Calculated properties

Q: What does GGA-PBEsol give for VW$_2$Ge$_3$Si$_3$ (110) [I4mm] (film 4.6 angstroms in thickness)?
A: The surface energy is 2.0 J/m².

Q: What does optPBE-vdW give for Sc2ZrCo3 [P4/mmm]?
A: The density of states within about 0.4 eV of the Fermi level is 0.615 states/eV per atom, the spin polarisation near the Fermi level is 18.14 % and the largest spin moment on one atom is 0.704 μB.

Task: estimate the r2SCAN+rVV10 result for a nanosheet of TiCo$_2$Se$_3$ [P2$_1$/m] (1-layer-thick film).
Answer: mean distance to the nearest neighbour 2.399 Å, height between the outermost atoms 3.437 Å, lattice constant a 3.528 Å and lattice constant b 10.59 Å

In experiments on YAlO3 (Pnma), the formation enthalpy is -1813.4 kJ/mol, or -3.7589 eV/atom (perovskite, 298 K).
Q: What does BEEF-vdW give for YAlO3 [Pnma] (remark: doubtful: it includes the strain energy of another functional's geometry)?
A: The formation energy is -3.4 eV per atom.

Q: What does r2SCAN+D3(BJ)-ATM give for ScCu$_2$Si (001) [Cmcm] (film 6.3 angstroms in thickness)?
A: The work function is 3.9 eV.

Task: estimate the HSE06 hybrid DFT result for N-site P (4-fold site) in Nb$_4$N$_5$ [I4/m] (x_P = 20%).
Answer: density of states within about 0.4 eV of the Fermi level 0.348 states/eV per atom

Q: What does SevenNet-l3i5 (machine-learned potential) give for a neutral Cu vacancy (site 1 of 2) in AgCu6In [P-6m2] (24-atom cell, from the pure elements)?
A: The formation energy is 0.6 eV.

Task: estimate the HSE12s result for the (001) surface of TiVSn [I4/mmm] (21.4 Å film).
Answer: work function 4.2 eV